[GFN1-xTB (tight binding)] Ge3Sn (P-3m1): V/N = 26.3 Å³/atom
[PET-MAD-S 1.6 (machine-learned potential)] ReTaV (Imma), +1% uniaxial strain along [001]: V/N = 15.7 Å³/atom
[PBE+D3(BJ)] SSeTi (P3m1): V/N = 19.6 Å³/atom
[SevenNet-l3i5 (machine-learned potential)] Al2LuO6Sc (I-42m): V/N = 9.8 Å³/atom